Calculated properties

With DFT (LDA), we obtain for CdGaSbS [R3m] (ε<sub>biax</sub> = +3% in the (11-20) plane, all other strains zero) a calculated band gap of 0.00 eV.
Calculations on GaScAl<sub>2</sub>N<sub>4</sub> [I-4m2] with DFT (LDA) yield a calculated band gap of 1.32 eV.
Calculations on Zr<sub>2</sub>Au<sub>4</sub>Mg<sub>3</sub> [C2/m] (constrained to the Zr<sub>2</sub>Au<sub>4</sub>Zn<sub>3</sub> lattice) with hybrid DFT (HSE06) yield a calculated band gap of 0.00 eV.
With optB88-vdW, we obtain for NiCuAl2 [P4/mmm] a calculated band gap of 0.00 eV.